DFT results

According to RPBE on rescaled rev-vdW-DF2 geometries, subsurface interstitial N under the Si-terminated hexagonal MoSi2(10-11) surface (1.4 N atoms/nm², most stable site up to 2.15 Å deep) (remark: the same calculation in rev-vdW-DF2 missed its lab check on pure metals) has an absorption energy (N taken from gaseous NH3 minus 3/2 H2, negative if exothermic) of 1.91 eV and an energy relative to N on the surface of 1.20 eV.